DFT results

Calculations on the band of the O-H stretch of hydrogen-bonded OH bonded to Si (the higher in wavenumber of 2 such; one mode per cell) at the reacting site before the step O-H* + SiMe3(OEt) → O-SiMe2(OEt)* + CH4 on amorphous SiO2 surface with 4.1 OH groups per nm² (supercell cross-section 1.5 nm²) with rev-vdW-DF2 (remark: one small patch, and a learned potential made the glass) yield a mean bond length ⟨r⟩ of the stretching bonds of 0.985 angstrom.